Simulation summary

gas-phase dissociative electron attachment e⁻ + Ru(allyl)Cl(CO)3 → Ru(allyl)(CO)3⁻ + Cl
functional: B2GP-PLYP-D3(BJ)//ωB97X-D3(BJ)
remark: not checked against measurements
0 K thermochemical threshold energy: 1.12 eV

gas-phase dissociative electron attachment e⁻ + WF5(OEt) → WF5 + OEt⁻
functional: ωB97M-V//ωB97X-D3(BJ)
remark: not checked against measurements
0 K thermochemical threshold energy: 2.18 eV

reaction HfCl4(C2H4)(g) + e⁻ → HfCl3(C2H4)⁺(g) + Cl⁻(g) + e⁻
functional: ωB97M-V//ωB97X-D3(BJ)
remark: not checked against measurements
0 K thermochemical threshold energy: 7.68 eV

gas-phase ion-pair formation e⁻ + RhCp(py) → Rh(py)⁺ (rearranged) + Cp⁻ + e⁻, py: pyridine
functional: PBE0-D3(BJ)//ωB97X-D3(BJ)
remark: not checked against measurements
0 K thermochemical threshold energy: 8.08 eV

gas-phase ion-pair formation e⁻ + InCpMe → InMe⁺ + Cp⁻ + e⁻
functional: PBE0-D3(BJ)//ωB97X-D3(BJ)
remark: not checked against measurements
0 K thermochemical threshold energy: 6.76 eV

gas-phase dissociative ionization e⁻ + Zn(SMe)2 → Zn(SMe) + SMe⁺ + 2 e⁻
functional: B2GP-PLYP-D3(BJ)//ωB97X-D3(BJ)
remark: not checked against measurements
0 K thermochemical threshold energy: 12.38 eV

dissociative electron attachment to gas-phase AlF2Br yielding Br⁻ and AlF2
functional: B2GP-PLYP-D3(BJ)//ωB97X-D3(BJ)
remark: not checked against measurements
0 K thermochemical threshold energy: 0.99 eV

TiClBr2⁺ + Br + 2e⁻ channel in electron ionization of gaseous TiClBr3
functional: CCSD(T)//ωB97X-D3(BJ)
remark: not checked against measurements; some of this molecule's thresholds have a large triples correction
0 K thermochemical threshold energy: 11.94 eV